| crystal | space group | method | remark | result |
|---|---|---|---|---|
| TaMoN₂ | P3̄m1 | MACE-MPA-0 (machine-learned potential) | - | formation energy -0.66 eV/atom |
| MnCoSn₂ | Fm3̄m | DFT (PBEsol) | not the ground state | magnetic moment per atom 0.68 Bohr magnetons per atom |